| formula | symmetry | case | functional | result |
|---|---|---|---|---|
| Zr7C2N5 | C2/m, #12 | neutral point defect V_Zr (site 4 of 4), 42-atom cell | r2SCAN meta-GGA | N(E) within ~0.4 eV of EF 0.219 states/eV per atom |
| GaIn7Te3Se5 | P3m1, #156 | neutral point defect Te_In (site 2 of 7), 48-atom cell | r²SCAN+D3(BJ) | average nearest-neighbor outward relaxation at the defect site 0.115 angstrom; largest displacement of a host atom 0.703 angstrom |